Crystal, System, Method, Remark, Lower limit of log10 of the uptake rate on Mo(110) over that on Ta2O5 (150 °C), Upper limit of log10 of the uptake rate on Mo(110) over that on Ta2O5 (150 °C)
Mo(110) (clean) vs. a-Ta₂O₅ (4.7 OH nm⁻²), "initial uptake of bis(cyclopentadienyl)dihydridomolybdenum with no inhibitor, 10 Pa precursor partial pressure", transition-state theory on optB88-vdW//r2SCAN+rVV10 (no better than guessing on published processes), "r2SCAN+rVV10 missed its lab check on sticking probabilities; first steps on ideal surfaces, not a film's selectivity; one patch of a glass that a learned potential made; the limits are for a further step that takes 1 s or no time; the slab has a lower form; this approach missed its lab check on selectivity; uptake on Mo(110) may be too high; uptake on Ta2O5 may be too low", 0.0, 4.3